DFT results

Task: estimate the r2SCAN result for Al2PtRhTi2 [P-6m2, No. 187].
Answer: ε2^inter(0.5 eV) 99, ε2^inter(0.75 eV) 65, ε2^inter(1 eV) 44, ε2^inter(1.25 eV) 33, ε2^inter(1.5 eV) 26 and ε2^inter(2 eV) 21

Task: estimate the r²SCAN+rVV10 result for C28H18Br4CuF2N2O2 [C2, No. 5].
Answer: mean Bader basin volume V_Bader of F 16.8 Å^3

Task: estimate the r²SCAN+U result for NiO7P2 [P-1, No. 2].
Answer: energy separation to the next valence band of the same spin 0.06 eV and energy offset to the valence-band maximum of the other spin channel 0.18 eV

Q: What does r2SCAN give for Ti4CuN2 [Cmcm]?
A: The NN Ti–N separation is 2.06 Å and the NN Ti–Cu separation is 2.49 Å.